| Compound | Symmetry | Case | Method | Remark | Result |
|---|---|---|---|---|---|
| monoclinic In2AgZn | Pm | at the lattice parameters of Au2AgZn | GGA-PBEsol | - | density of states within about 0.2 eV of the Fermi energy 0.327 states/eV per atom; mean magnitude of the group velocity on the Fermi surface 10.94 10⁵ m/s; polarization-averaged intraband plasma energy 9.833 eV; direction-averaged ρλ 7.067 10⁻¹⁶ Ω m² |
| tetragonal YNiCdSi2 | I-4m2 | at the lattice parameters of YNiZnSi2 | DFT-LDA | - | density of states within about 0.2 eV of the Fermi energy 0.229 states/eV per atom |
| trigonal Hf2Co | P-3m1 | at the lattice parameters of Hf2Ru | optB88-vdW | - | density of states within about 0.2 eV of the Fermi energy 1.499 states/eV per atom |
| PdNiSi | P4/nmm | on the lattice of PdNiGe | GGA-PBEsol | - | density of states within about 0.2 eV of the Fermi energy 0.155 states/eV per atom; polarization-averaged intraband plasma energy 3.401 eV; ħω_p,ab 3.488 eV; unscreened plasma frequency along c 3.220 eV; direction-averaged ρλ 27.39 10⁻¹⁶ Ω m²; basal-plane ρλ 25.50 10⁻¹⁶ Ω m² |
| Lu2AsO2 | I4/mmm | - | r2SCAN meta-GGA | - | density of states within about 0.2 eV of the Fermi energy 0.142 states/eV per atom |
| orthorhombic ZrTa3B4 | Pmm2 | - | optB86b-vdW | - | density of states within about 0.2 eV of the Fermi energy 0.231 states/eV per atom |
| trigonal Sn2PbSi | P3m1 | - | DFT-LDA | - | density of states within about 0.2 eV of the Fermi energy 0.203 states/eV per atom |
| tetragonal TiMo7 | P4/mmm | -3% (001) biaxial strain, out-of-plane dimension fixed | DFT-LDA | - | density of states within about 0.2 eV of the Fermi energy 0.485 states/eV per atom |
| L12 TaRh3 | Pm-3m | +2.25% shear strain between [110] and [001] | HSE06 hybrid DFT | - | density of states within about 0.2 eV of the Fermi energy 0.336 states/eV per atom; mean magnitude of the group velocity on the Fermi surface 6.980 10⁵ m/s; strain energy 4.808 meV atom⁻¹; σ_shear 4.758 GPa |
| monoclinic CuAuBi3 | P2_1/m | - | r2SCAN meta-GGA | doubtful | density of states within about 0.2 eV of the Fermi energy 0.414 states/eV per atom |
| trigonal Hf3NbAl2C2 | P3m1 | - | r²SCAN+SOC | - | density of states within about 0.2 eV of the Fermi energy 0.318 states/eV per atom |
| MgAuGaSe3 | Cm | on the lattice of MgAgGaSe3 | GGA-PBEsol | - | density of states within about 0.2 eV of the Fermi energy 0.049 states/eV per atom |
| tetragonal ZrRh2Au | P4/mmm | - | GGA-PBEsol | - | density of states within about 0.2 eV of the Fermi energy 0.807 states/eV per atom; mean magnitude of the group velocity on the Fermi surface 3.204 10⁵ m/s; G_VRH 104.3 GPa; Young's modulus E in the Hill approximation 270.4 GPa; elastic stiffness c11 320.5 GPa; elastic stiffness c12 162.4 GPa |
| orthorhombic BaIn2 | Imma | biaxially strained by +0.75% in the (001) plane | GGA-PBEsol | - | density of states within about 0.2 eV of the Fermi energy 0.222 states/eV per atom; strain energy 0.709 meV atom⁻¹; mean in-plane normal stress in the tension-positive convention 0.463 GPa |
| rhombohedral ordered BaGa0.5Al0.5 | R3m | biaxially strained by +3% in the (0001) plane | mBEEF | - | density of states within about 0.2 eV of the Fermi energy 0.481 states/eV per atom; mean in-plane normal stress in the tension-positive convention 1.697 GPa |
| cubic CuIn4 | Pm-3m | - | DFT-LDA | doubtful | density of states within about 0.2 eV of the Fermi energy 0.376 states/eV per atom |